Computed values

We ran DFT (r2SCAN) on Ru2PdNi3GeSi2 (space group Amm2) and found that its mean nearest-neighbour (NN) distance of ruthenium for a coordination number of 11 is 2.676 Å.